DFT results

SnCaS3 (No. 148) was studied in DFT-r2SCAN, where its field gradient Vzz (S) equals -10.5 ×10²¹ V/m², its field gradient's asymmetry (S) equals 0.71, its quadrupole coupling size (S) equals 17.5 MHz and its highest NQR line (S) equals 9.48 MHz.
Within DFT-r2SCAN, Ni3Sb5Te (No. 10) is found to have a field gradient Vzz (Te) of -13.3 ×10²¹ V/m² and a field gradient's asymmetry (Te) of 0.74.
Within DFT-r2SCAN, MoW5 (No. 12) is found to have a field gradient Vzz (Mo) of -0.42 ×10²¹ V/m², a field gradient's asymmetry (Mo) of 0.95, a quadrupole coupling size (Mo) of 0.221 MHz and a highest NQR line (Mo) of 0.059 MHz.
WCs3Cl2F6 (No. 12) was studied in r2SCAN+U, where its field gradient Vzz (W) equals -22.7 ×10²¹ V/m², its field gradient's asymmetry (W) equals 0.00, its field gradient Vzz (Cl) equals 1.18 ×10²¹ V/m², its field gradient's asymmetry (Cl) equals 0.08, its quadrupole coupling size (Cl) equals 2.33 MHz and its highest NQR line (Cl) equals 1.17 MHz.
Within r2SCAN+rVV10, CoSc7I12 (R-3) is found to have a field gradient Vzz (Co) of -1.12 ×10²¹ V/m², a field gradient's asymmetry (Co) of 0.00, a quadrupole coupling size (Co) of 11.4 MHz and a highest NQR line (Co) of 2.44 MHz.
Within DFT-r2SCAN, Zn3Pt2Ca (No. 191) is found to have a field gradient Vzz (Ca) of 6.65 ×10²¹ V/m², a field gradient's asymmetry (Ca) of 0.00, a quadrupole coupling size (Ca) of 6.56 MHz, a highest NQR line (Ca) of 1.41 MHz, a field gradient Vzz (Zn) of 9.54 ×10²¹ V/m² and a field gradient's asymmetry (Zn) of 0.46.
Within DFT-r2SCAN, InRh4Ca2Sb3 (No. 115) is found to have a field gradient Vzz (Ca) of 1.01 ×10²¹ V/m², a field gradient's asymmetry (Ca) of 0.52, a quadrupole coupling size (Ca) of 0.995 MHz, a highest NQR line (Ca) of 0.207 MHz, a field gradient Vzz (In) of -7.20 ×10²¹ V/m² and a field gradient's asymmetry (In) of 0.00.
Within r2SCAN+rVV10, SnTl2As2O6 (No. 164) is found to have a field gradient Vzz (Tl) of -18.9 ×10²¹ V/m², a field gradient's asymmetry (Tl) of 0.00, a field gradient Vzz (Sn) of 1.52 ×10²¹ V/m², a field gradient's asymmetry (Sn) of 0.00, a field gradient Vzz (As) of -23.5 ×10²¹ V/m² and a field gradient's asymmetry (As) of 0.00.
Within DFT-r2SCAN, Ti4NiZn3 (P4/mmm) is found to have a field gradient Vzz (Ni) of 0.02 ×10²¹ V/m².
HfScY (No. 63) was studied in DFT-r2SCAN, where its field gradient Vzz (Y) equals 7.06 ×10²¹ V/m², its field gradient's asymmetry (Y) equals 0.17, its field gradient Vzz (Sc) equals 1.04 ×10²¹ V/m², its field gradient's asymmetry (Sc) equals 0.81, its quadrupole coupling size (Sc) equals 5.52 MHz and its highest NQR line (Sc) equals 1.10 MHz.
Al8Ir2Ge (No. 12) was studied in DFT-r2SCAN, where its field gradient Vzz (Ge) equals -6.76 ×10²¹ V/m², its field gradient's asymmetry (Ge) equals 0.91, its quadrupole coupling size (Ge) equals 32.0 MHz and its highest NQR line (Ge) equals 4.96 MHz.
rhodium diarsenide (RhAs2) (No. 58) was studied in DFT-r2SCAN, where its field gradient Vzz (Rh) equals 7.42 ×10²¹ V/m², its field gradient's asymmetry (Rh) equals 0.60, its field gradient Vzz (As) equals -13.3 ×10²¹ V/m², its field gradient's asymmetry (As) equals 0.29, its quadrupole coupling size (As) equals 100 MHz and its highest NQR line (As) equals 50.8 MHz.
CuNi2Ca4C5 (No. 12) was studied in DFT-r2SCAN, where its field gradient Vzz (Ni) equals -5.44 ×10²¹ V/m², its field gradient's asymmetry (Ni) equals 0.94, its quadrupole coupling size (Ni) equals 21.3 MHz, its highest NQR line (Ni) equals 12.1 MHz, its field gradient Vzz (Cu) equals 8.91 ×10²¹ V/m² and its field gradient's asymmetry (Cu) equals 1.
Fe6YSi6 (No. 191) was studied in DFT-r2SCAN, where its field gradient Vzz (Y) equals -0.27 ×10²¹ V/m², its field gradient's asymmetry (Y) equals 0.00, its field gradient Vzz (Fe) equals -3.72 ×10²¹ V/m² and its field gradient's asymmetry (Fe) equals 0.65.
C7H6CuN5 (No. 4) was studied in r2SCAN+rVV10, where its field gradient Vzz (Cu) equals 3.87 ×10²¹ V/m², its field gradient's asymmetry (Cu) equals 0.38, its quadrupole coupling size (Cu) equals 20.6 MHz and its highest NQR line (Cu) equals 10.5 MHz.
GaZn3Cu4La2 (No. 115) was studied in DFT-r2SCAN, where its field gradient Vzz (La) equals 2.03 ×10²¹ V/m², its field gradient's asymmetry (La) equals 0.63, its quadrupole coupling size (La) equals 10.1 MHz, its highest NQR line (La) equals 2.08 MHz, its field gradient Vzz (Ga) equals -2.21 ×10²¹ V/m² and its field gradient's asymmetry (Ga) equals 0.00.